Calculated properties

gas-phase reaction SiHCl3 + H2O → SiHCl2(OH) + HCl / r²SCAN-D4//PBE0-D3(BJ) (remark: not checked against measurements; the barrier from the reactants' complex may be much higher) / activation enthalpy at 298 K (one step, from separated reactants) 60.7 kJ/mol